Crystal	Method	Remark	Share of the lowest empty state on Ga [%]	Share of the lowest empty state on Zn [%]	Share of the lowest empty state on O [%]
a-GaZnO_x (Ga:Zn = 1:5)	HSE06 hybrid DFT	a learned potential made the glass	7	48	45